DFT results

We ran PET-MAD-S 1.6+D3(BJ) (machine-learned potential) on Mo4S3Se5 in P3m1 (P3m1 order with 25% unlike pairs) and found that its relative energy vs. the P3m1 ordering with 15% heteroatomic pairs is -1.204 meV atom⁻¹.